Simulation summary

Within PET-OMAD-S (machine-learned potential), CaAgAs [P-6m2, hexagonal] is found to have a shear modulus (Hill average) of 27.42 GPa, a Young's modulus (Hill average) of 71.21 GPa, an elastic constant C11 of 135.1 GPa, an elastic constant C12 of 68.32 GPa, an elastic constant C13 of 22.64 GPa and an elastic constant C33 of 75.43 GPa.

Within PBEsol, Ni3Si [Fm-3m, cubic] is found to have a density of states within about 0.2 eV of the Fermi level of 0.660 states/eV per atom and a mean Fermi velocity of 4.547 10⁵ m/s.

Within PBEsol, Pb2Hf7O16 [R-3] is found to have a theoretical band gap of 3.32 eV.

Within MACE-MPA-0 (machine-learned potential), CoPt2Cu2 [P-3m1, trigonal] is found to have a lowest optical phonon at the zone centre (negative if imaginary) of 50.75 cm⁻¹.